DFT results

Task: estimate the DFT (PBEsol) result for Co at the symmetric Σ11 (113)[1-10] tilt GB in face-centered cubic Rh (solute coverage 1.19 atoms/nm²) (remark: the same calculation in r2SCAN missed its lab check).
Answer: impurity segregation energy at its preferred segregation site, relative to its preferred site in bulk rhodium (negative if bound) -0.09 eV